DFT results

1. TiAl3-type VPd3, under biaxial strain of -2% in the (001) plane: LDA (VWN) near-Fermi-level density of states (DOS, window half-width ≈ 0.2 eV) 0.905 states/eV per atom, average Fermi velocity 2.893 10⁵ m/s, maximum local spin moment 0.000 μB
2. Ca2ScN3 (Immm, orthorhombic): DFT (PBEsol) (remark: doubtful: a missing or small moment may come from starting with too little spin, or none) near-Fermi-level density of states (DOS, window half-width ≈ 0.2 eV) 0.923 states/eV per atom, free-carrier plasma energy averaged over all directions 3.819 eV, ρ0λ averaged over transport directions 10.02 10⁻¹⁶ Ω m²
3. CoO (P42/mmc): DFT (PBEsol) near-Fermi-level density of states (DOS, window half-width ≈ 0.2 eV) 1.085 states/eV per atom, average Fermi velocity 1.658 10⁵ m/s, degree of spin polarisation around EF -63.41 %
4. Y6AlGaN2 (Fm-3m, cubic), shear strain of +2.25% between the [110] and [001] directions: r2SCAN meta-GGA near-Fermi-level density of states (DOS, window half-width ≈ 0.2 eV) 0.384 states/eV per atom, E_strained − E_unstrained 2.321 meV atom⁻¹, shearing stress (τ) 1.533 GPa
5. ZrWSSe3 (P3m1, trigonal): TM near-Fermi-level density of states (DOS, window half-width ≈ 0.2 eV) 0.310 states/eV per atom
6. LaScPS (R3m, rhombohedral): rMS-RPBEl near-Fermi-level density of states (DOS, window half-width ≈ 0.2 eV) 0.361 states/eV per atom, average Fermi velocity 6.274 10⁵ m/s
7. MgZrZn2 (P4/mmm): r2SCAN meta-GGA near-Fermi-level density of states (DOS, window half-width ≈ 0.2 eV) 0.480 states/eV per atom, average Fermi velocity 5.474 10⁵ m/s, free-carrier plasma energy averaged over all directions 5.011 eV, in-plane Drude plasma frequency 5.147 eV, unscreened plasma frequency along c 4.729 eV, ρ0λ averaged over transport directions 12.15 10⁻¹⁶ Ω m²
8. RuRhAl (Cmcm, orthorhombic), cell parameters taken from RuCoAl: DFT-LDA near-Fermi-level density of states (DOS, window half-width ≈ 0.2 eV) 0.966 states/eV per atom
9. ScLaInSn (F-43m, cubic): LAK near-Fermi-level density of states (DOS, window half-width ≈ 0.2 eV) 0.924 states/eV per atom, average Fermi velocity 3.453 10⁵ m/s
10. Ti5WZn2 (I4/mmm, tetragonal): r2SCAN meta-GGA near-Fermi-level density of states (DOS, window half-width ≈ 0.2 eV) 1.275 states/eV per atom
11. ScNb4Cu (P4/mmm, tetragonal), cell parameters taken from ScZr4Cu: MS0 near-Fermi-level density of states (DOS, window half-width ≈ 0.2 eV) 1.536 states/eV per atom
12. NiZnGa (P42/mmc): SCAN near-Fermi-level density of states (DOS, window half-width ≈ 0.2 eV) 0.361 states/eV per atom
13. HfSnS3Te (P3m1, trigonal): optB86b-vdW near-Fermi-level density of states (DOS, window half-width ≈ 0.2 eV) 0.267 states/eV per atom
14. TaMoRu3Pt3 (P-6m2, hexagonal): BLYP near-Fermi-level density of states (DOS, window half-width ≈ 0.2 eV) 0.618 states/eV per atom
15. IrNiCu (I4mm, tetragonal), 2.5 GPa: DFT-LDA near-Fermi-level density of states (DOS, window half-width ≈ 0.2 eV) 1.220 states/eV per atom, average Fermi velocity 2.764 10⁵ m/s
16. ScIrRhGa (F-43m), on the lattice of ScIrCoGa: DFT (PBEsol) near-Fermi-level density of states (DOS, window half-width ≈ 0.2 eV) 0.119 states/eV per atom
17. WNb2 (P-1, triclinic), cell parameters taken from WMo2: TM near-Fermi-level density of states (DOS, window half-width ≈ 0.2 eV) 0.838 states/eV per atom
18. Ag5Sn (P-62m, hexagonal), under biaxial strain of +1% in the (0001) plane: DFT (PBEsol) near-Fermi-level density of states (DOS, window half-width ≈ 0.2 eV) 0.314 states/eV per atom, mean in-plane stress σ∥ (positive = tensile) 1.748 GPa
19. MoAl (P4/nmm, tetragonal): OFR2 near-Fermi-level density of states (DOS, window half-width ≈ 0.2 eV) 0.479 states/eV per atom, average Fermi velocity 4.620 10⁵ m/s
20. ZrPdSn (P6_3/mmc, hexagonal): HSE06 hybrid DFT near-Fermi-level density of states (DOS, window half-width ≈ 0.2 eV) 0.471 states/eV per atom
21. RuCuAl2 (Cm, monoclinic): HSE06 hybrid DFT near-Fermi-level density of states (DOS, window half-width ≈ 0.2 eV) 0.128 states/eV per atom
22. Ti6Al2N (Fm-3m, cubic): WC near-Fermi-level density of states (DOS, window half-width ≈ 0.2 eV) 1.357 states/eV per atom
23. Ge2N2O (I4/mmm, tetragonal): DFT-LDA near-Fermi-level density of states (DOS, window half-width ≈ 0.2 eV) 0.137 states/eV per atom
24. TaWV2Ge2 (P4mm): DFT-LDA near-Fermi-level density of states (DOS, window half-width ≈ 0.2 eV) 0.698 states/eV per atom
25. Ga3AsSb2 (P-3m1, trigonal), cell parameters taken from In3AsSb2: HSE06 hybrid DFT near-Fermi-level density of states (DOS, window half-width ≈ 0.2 eV) 0.535 states/eV per atom
26. Hf3Te2 (I4/mmm, tetragonal): r2SCAN+D3(BJ) near-Fermi-level density of states (DOS, window half-width ≈ 0.2 eV) 0.429 states/eV per atom
27. ZrVNi2Ge4 (P4mm, tetragonal), cell parameters taken from ZrTiNi2Ge4: r2SCAN meta-GGA near-Fermi-level density of states (DOS, window half-width ≈ 0.2 eV) 0.521 states/eV per atom, degree of spin polarisation around EF -23.37 %, maximum local spin moment 1.196 μB
28. TiNb2RuN4 (P-3m1, trigonal): r2SCAN meta-GGA near-Fermi-level density of states (DOS, window half-width ≈ 0.2 eV) 0.640 states/eV per atom
29. Ru3AlNi2 (P3m1, trigonal): PBEsol+SOC near-Fermi-level density of states (DOS, window half-width ≈ 0.2 eV) 0.823 states/eV per atom
30. ω-Ti, uniaxial strain ε = +1.2% along [1-100]: r2SCAN meta-GGA (remark: doubtful: the average over energy may be far from the value at the Fermi level itself, and can even change the other way) near-Fermi-level density of states (DOS, window half-width ≈ 0.2 eV) 0.839 states/eV per atom
31. NbSi4C5 (P3m1, trigonal): HLE17 near-Fermi-level density of states (DOS, window half-width ≈ 0.2 eV) 0.302 states/eV per atom
32. TiMo2CN2 (I4mm, tetragonal): TM near-Fermi-level density of states (DOS, window half-width ≈ 0.2 eV) 0.371 states/eV per atom